Simulation summary

formula  space group  system  functional  remark  result
lead tin telluride (PbSn4Te5)  R-3m, No. 166  -  HSE06 hybrid DFT  -  calculated electronic band gap 0.41 eV
potassium sodium chloride (KNa4Cl5)  Immm, No. 71  -  r2SCAN meta-GGA  -  elastic Debye temperature θD 300.6 K
intermetallic PtPd2Ni6  C2/m, No. 12  -  BEEF-vdW  -  net magnetization 0.56 μB per atom
copper molybdenum chloride (Cu2MoCl6)  R-3, No. 148  +1.5% biaxial strain in the (0001) plane  rev-vdW-DF2  -  net magnetization 0.22 μB per atom
RuGe  P6/mmm  -  r2SCAN meta-GGA  -  V/N 16.6 Å3/atom
intermetallic TaWIrCo5  Amm2, No. 38  -  PET-OMat-S (machine-learned potential)  -  heat of formation -0.23 eV atom⁻¹
NbMoAl6  P4/mmm  -3% uniaxial strain along [001]  HSEsol  -  calculated electronic band gap 0.00 eV
CmPt2  Fd-3m, No. 227  -0.5% uniaxial strain along [111]  DFT (PBEsol)  -  net magnetization 2.31 μB per atom
strontium cobalt oxide (SrCo3O4)  P4/mmm, No. 123  -  MACE-MPA-0 (machine-learned potential)  -  elastic stiffness constant C44 23.99 GPa; Hill-averaged Poisson ratio 0.271; longitudinal acoustic velocity (polycrystalline average) 4.908 km/s; polycrystalline transverse sound velocity 2.749 km/s; elastic Debye temperature θD 373.9 K
intermetallic Ag7Cu  P4/mmm, No. 123  -  DFT (PBEsol)  -  V/N 16.0 Å3/atom
iridium germanide (IrGe2)  C2/m, No. 12  -  DFT-LDA  doubtful: it includes the strain energy of another functional's geometry  heat of formation -0.24 eV atom⁻¹
Ga2SeS  P2_1/m, No. 11  -  rev-vdW-DF2  -  ΔE relative to the P2/m configuration 0.843 meV per atom
strontium rhodium cadmium nitride (Sr2RhCdN)  P4/mmm, No. 123  on the lattice of Sr2RhZnN  HSE06 hybrid DFT  -  calculated electronic band gap 0.00 eV
scandium ruthenium telluride (Sc6RuTe2)  P-62m, No. 189  -0.75% uniaxial strain along [1-100]  MACE-MPA-0 (machine-learned potential)  -  V/N 22.4 Å3/atom
ZnHF  Pmn21  on the lattice of MgHF  DFT (PBEsol)  -  harmonic mean of the directional hole effective masses 0.564 m_e; median optical excitation energy 5.287 eV
intermetallic MgYAg2  P6_3/mmc, No. 194  on the lattice of MgYCu2  r2SCAN meta-GGA  -  mean distance to the closest neighbouring atom 2.734 Å; mean Ag-site bond distance (CN = 11) 2.861 Å
Cr4Fe2AlGa  Pmmn  -3% biaxial strain in the (010) plane  r2SCAN meta-GGA  -  V/N 10.9 Å3/atom
LiH4PCO3  P2_1/c, No. 14  -  HSE06+D3(BJ)  -  calculated electronic band gap 7.65 eV
magnesium mercury zinc telluride (Mg2HgZn2Te5)  R3m, No. 160  -  MACE-MPA-0 (machine-learned potential)  -  V/N 33.2 Å3/atom
Te3Se4  C2/m, No. 12  at 4.5 GPa  DFT-LDA  doubtful: it relaxed to a cell whose proportions differ from the given one's by over 8%  V/N 25.1 Å3/atom
Ba2PbWO6  C2/m  -  optB88-vdW  without LO-TO splitting  maximum zone-center phonon frequency (no LO-TO splitting) 766 cm⁻¹
intermetallic CoPt7  Fm-3m, No. 225  +1% biaxial strain in the (001) plane  DFT-LDA  -  spin polarisation of the electronic states near the Fermi level -32.14 %; max. atomic spin moment ms 2.046 μB; magnetocrystalline anisotropy per atom (positive favours an easy axis over an easy plane) -0.019 meV per atom; E_MCA/V (easy axis positive) -0.211 MJ/m³; orbital moment of the most magnetic element 0.012 μB; strain energy 3.004 meV per atom
BaCu2O2  I41/amd  -  HSEsol  -  calculated minimum direct band gap 2.617 eV
intermetallic SrAgAl  P-62m, No. 189  on the lattice of SrAgIn  r²SCAN+SOC  -  calculated electronic band gap 0.00 eV
titanium silicide (TiSi)  Pm-3m, No. 221  -  DFT (PBEsol)  -  V/N 14.6 Å3/atom
Li3AgH4Se4  P2, No. 3  -  MS2  doubtful: it includes the strain energy of another functional's geometry  heat of formation -0.52 eV atom⁻¹
PbCd2S3  P3m1  -  r2SCAN meta-GGA  -  electron effective mass m* 0.82 m_e
rubidium sodium holmium fluoride (Rb2NaHoF6)  I4/m, No. 87  -  DFT (PBEsol)  -  heat of formation -3.28 eV atom⁻¹
intermetallic MnFePt2Ni2  P2, No. 3  -  DFT (PBEsol)  -  net magnetization 0.00 μB per atom
Ag3PO4  P-43n, No. 218  +1.6% uniaxial strain along [001]  TASK  -  calculated minimum direct band gap 1.418 eV
tantalum vanadium boride (TaVB4)  Pmma, No. 51  -  r2SCAN meta-GGA  -  D(E) averaged from about 0.4 eV below to about 0.4 eV above EF 0.384 states/eV per atom; modulus of rigidity (Hill average) 227.9 GPa; VRH-averaged elastic modulus E 546.5 GPa; Hill-averaged Poisson ratio 0.199; longitudinal acoustic velocity (polycrystalline average) 8.233 km/s; polycrystalline transverse sound velocity 5.046 km/s
zirconium lead phosphide (Zr2PbP)  P6_3/mmc, No. 194  -  HSE06 hybrid DFT  doubtful: the average over energy may be far from the value at the Fermi level itself, and can even change the other way  D(E) averaged from about 0.2 eV below to about 0.2 eV above EF 0.561 states/eV per atom